Simulation summary

Formula	Symmetry	Case	Functional	Remark	Result
RuInGa<sub>2</sub>	P4<sub>2</sub>/mnm, no. 136	-	r²SCAN+rVV10	-	magnetic moment 0.00 μ_B/atom
Ag<sub>2</sub>O(SO<sub>4</sub>)<sub>2</sub>	I4<sub>1</sub>md, no. 109	-	r2SCAN	-	volume per atom 17.9 Å³/atom
Ca15Ge9O32	P1	neutral Ge vacancy, Ge-rich	r2SCAN	-	formation enthalpy -0.22 eV
NbGaGe	Cmcm, no. 63	(010) facet	r2SCAN	-	work function 4.22 eV
BaPt4Al4	P4/nmm	-	r2SCAN	-	volume per atom 18.2 Å³/atom
Ba<sub>2</sub>Sc<sub>8</sub>In<sub>2</sub>Si<sub>2</sub>O<sub>3</sub>	I4/mmm, no. 139	-	r2SCAN	-	formation energy from the elements -1.54 eV/atom
Ni<sub>7</sub>In<sub>2</sub>GaN<sub>2</sub>	Amm2, no. 38	-	revTPSS	-	magnetic moment 0.00 μ_B/atom
Cr<sub>2</sub>AuB<sub>2</sub>	I-4m2, no. 119	(001) facet, slab: large	RPBE	-	ΔE<sub>ads</sub>(CO) at the RPBE level -0.36 eV
ScAlTeO6	P42nm	-	r²SCAN+rVV10	-	volume per atom 10.6 Å³/atom
RuIr<sub>2</sub>Zn<sub>9</sub>	P-3m1, no. 164	(10-10) facet	r2SCAN	-	γ<sub>surf</sub> 1.21 J/m2
NaGa<sub>3</sub>Te<sub>5</sub>	P2<sub>1</sub>3, no. 198	-	r²SCAN+rVV10, with faces that a learned potential relaxed and DFT didn't	-	formation energy of a 5 nm nanoparticle from MLIP-relaxed slabs (no DFT relaxation) -0.444 eV/atom
Ca3MgCdO5	Cm	-	derived from a search for surface states (r²SCAN)	may differ on a face or cut of like energy	semi-local surface gap normalised to the bulk value, E<sub>g</sub>,surf/E<sub>g</sub>,bulk 91 %